Simulation summary

## a-Ga2O3, O atom (bonded to 3 Ga; 2.84 Å from the defect) at interstitial H (charge +1; as a hydroxyl; nearest metals Ga at 2.4 Å, Ga at 2.4 Å, Ga at 2.8 Å, Ga at 3.0 Å and Ga at 3.3 Å)
r2SCAN results
remark: not checked against measurements; a learned potential made the glass; without the cell's charged background, about 0.2 eV higher per unit of positive charge; with the core hole its sign may differ
ΔEB(O 1s, initial state) with respect to the pristine-film O average: -0.03 eV
O 1s BE shift (initial state only, same atom, defective minus pristine): 0.03 eV